Y2N in R-3m | HSE06 | lowest Γ-point phonon frequency excluding acoustic modes (imaginary reported as negative): 138.1 cm⁻¹
Cd2Mg2SeTe3 in R3m | PET-OMAD-S (machine-learned potential) | lowest Γ-point phonon frequency excluding acoustic modes (imaginary reported as negative): 24.89 cm⁻¹
Tl3TaS4 in I-43m | r²SCAN | lowest Γ-point phonon frequency excluding acoustic modes (imaginary reported as negative): 25.51 cm⁻¹
ZrTiTa2Mo6 in Amm2 | PBEsol | lowest Γ-point phonon frequency excluding acoustic modes (imaginary reported as negative): 76.40 cm⁻¹
Mg2SiGeO6 in C2/m | r²SCAN | lowest Γ-point phonon frequency excluding acoustic modes (imaginary reported as negative): 159.9 cm⁻¹ | ε∞ (isotropic average): 3.411 | polarization-averaged long-wavelength refractive index: 1.847
MgTaVO2F8 in Cm | HSE06+D3(BJ) | lowest Γ-point phonon frequency excluding acoustic modes (imaginary reported as negative): 50.91 cm⁻¹
Pb4Zr3O10 in I4/mmm | PBEsol | lowest Γ-point phonon frequency excluding acoustic modes (imaginary reported as negative): -121.0 cm⁻¹ | ε∞ (isotropic average): 7.127 | polarization-averaged long-wavelength refractive index: 2.670 | extraordinary minus ordinary refractive index: 0.010
MgS in P42/mnm | LDA | lowest Γ-point phonon frequency excluding acoustic modes (imaginary reported as negative): 38.44 cm⁻¹
Ba3PtAu2Sb3 in R32, on the lattice of Ba3PtAu2As3 | HSE06 | lowest Γ-point phonon frequency excluding acoustic modes (imaginary reported as negative): 34.08 cm⁻¹
LuScTe2BrCl in Pmm2, +3% biaxial strain in the (001) plane | PET-OMAD-S+D3(BJ) (machine-learned potential) | lowest Γ-point phonon frequency excluding acoustic modes (imaginary reported as negative): 24.11 cm⁻¹
MoPt2-type VPt2, -2.25% biaxial strain in the (010) plane, other dimensions held | r²SCAN | lowest Γ-point phonon frequency excluding acoustic modes (imaginary reported as negative): 116.9 cm⁻¹
In5N2P2As in R3m, +2.4% biaxial strain in the (0001) plane, other dimensions held | PET-MAD-S 1.6 (machine-learned potential) | lowest Γ-point phonon frequency excluding acoustic modes (imaginary reported as negative): 36.24 cm⁻¹
Mg3CdTe4 in P-43m, -0.5% uniaxial strain along [111] | r²SCAN | lowest Γ-point phonon frequency excluding acoustic modes (imaginary reported as negative): 45.89 cm⁻¹ | κl,avg (300 K): 7.448 W/(m K) | lattice thermal conductivity perpendicular to the c axis at 300 K: 7.456 W/(m K) | κL,c(300 K): 7.432 W/(m K) | average lattice thermal conductivity of the isotopically pure crystal at 300 K: 7.670 W/(m K)
NbMoSe3Te in P3m1 | optB88-vdW | lowest Γ-point phonon frequency excluding acoustic modes (imaginary reported as negative): 19.54 cm⁻¹
Ca2RuIrGaSi in Pmm2 | PET-MAD-S 1.6 (machine-learned potential) | lowest Γ-point phonon frequency excluding acoustic modes (imaginary reported as negative): 124.2 cm⁻¹
K2MnCl5Br in I4mm | HSE06 | lowest Γ-point phonon frequency excluding acoustic modes (imaginary reported as negative): -25.45 cm⁻¹